Calculated properties

Compound & Symmetry & Method & Remark & Hole mass (harmonic mean over directions) [m_e] \\
\hline
NiCuC4N4 & Cmcm, #63 & r²SCAN+D3(BJ) & doubtful & 3.201 \\